Calculated properties

- tetragonal titanium aluminide (001)/cubic lithium antimonide (111) junction, fit 3: r2SCAN+rVV10 (remark: this method failed a lab check: work of separation) ideal work of separation 1.55 J/m2
- cubic molybdenum(110)/orthorhombic yttrium orthoaluminate (001): r2SCAN+rVV10 with HSE06 band edges (remark: this method failed a lab check: a barrier's change between two metals on one substrate) electron barrier height 3.24 eV, hole barrier height 4.12 eV
- AlxGa1−xN (x = 0.1875)/aluminum nitride heterostructure, pseudomorphic on Al0.75Ga0.25N(10−10): HSE06 + SOC (remark: this method failed a lab check: barrier for holes) valence-band offset (Al0.1875Ga0.8125N minus AlN) 0.754 eV
- cubic lithium telluride (111)/cubic zinc selenide (100) junction, fit 4: r2SCAN+rVV10 with HSE06 band edges valence-band offset (Li2Te minus ZnSe) -0.167 eV, conduction-band offset (Li2Te minus ZnSe) 0.411 eV
- P21/c ZrO2(110) on C2/m Sc2Si2O7(110): r2SCAN+rVV10 with HSE06 band edges valence-band offset (ZrO2 minus Sc2Si2O7) 0.501 eV, conduction-band offset (ZrO2 minus Sc2Si2O7) -0.684 eV
- Pt3Au/zirconia stack: r2SCAN with HSE06 band edges (remark: a learned potential made the glass; doubtful) hole barrier height 2.89 eV
- orthorhombic beryllium silicon nitride (Pna21): r2SCAN+rVV10 volumetric mass density 3.25 g/cm3, energy relative to competing phases -152 meV per atom, crystal binding energy relative to isolated atoms 6.02 eV per atom [observed: density 3.24 g/cm³ (298 K, X-ray)]
- tetragonal hafnium oxide (101)/hexagonal molybdenum disulfide (0001) junction: r2SCAN+rVV10 with HSE06 band edges valence-band offset (HfO2 minus MoS2) -2.39 eV, conduction-band offset (HfO2 minus MoS2) 2.47 eV [observed: the interface of HfO2 with MoS2: conduction band offset 1.52 eV (HfO2's edge is the higher, monolayer MoS2)]
- Pr3Ir7Ga2 (R-3m): r2SCAN meta-GGA volumetric mass density 14.55 g/cm3, energy relative to competing phases -13 meV per atom, DOS at the Fermi level 0.61 per eV per atom
- In0.4375Ga0.5625As/Al0.5Ga0.5As0.75Sb0.25 on Al0.5Ga0.5As0.75Sb0.25(001): HSE06 + SOC conduction-band offset (Al0.5Ga0.5As0.75Sb0.25 minus In0.4375Ga0.5625As) 0.806 eV, valence-band offset (In0.4375Ga0.5625As minus Al0.5Ga0.5As0.75Sb0.25) 0.0333 eV, calculated Eg(In0.4375Ga0.5625As) 0.740 eV, calculated Eg(Al0.5Ga0.5As0.75Sb0.25) 1.58 eV
- monoclinic Ca2PbHfO6 (P21/m): DFT (PBEsol) bulk modulus B 146 GPa
- trigonal MgO2H2(0001)/cubic argon(111) junction: r2SCAN+rVV10 ideal work of separation 0.125 J/m2, shortest distance across the interface 2.60 Å, interface dipole potential 0.00795 eV